* HfWN2 (space group P-6m2): GGA-PBE lowest zone-centre optic mode frequency (negative when imaginary) 124.3 1/cm
* Sn2Si3CGe4 (space group R3m): PET-MAD-S 1.6 (machine-learned potential) lowest zone-centre optic mode frequency (negative when imaginary) 31.51 1/cm